Simulation summary

Task: estimate the BEEF-vdW result for CaTbAl4 in #216.
Answer: formation energy -0.41 eV per atom